DFT results

We ran r2SCAN on Ba3Th2PuN6 (#12) and found that its avg. Bader charge (Ba) is 1.32 e, its avg. Bader charge (Th) is 2.35 e, its avg. Bader charge (Pu) is 2.03 e and its avg. Bader charge (N) is -1.78 e.
We ran r2SCAN on Ti4GeSi3 (#11) and found that its avg. Bader charge (Ti) is 1.26 e, its avg. Bader charge (Ge) is -1.29 e and its avg. Bader charge (Si) is -1.24 e.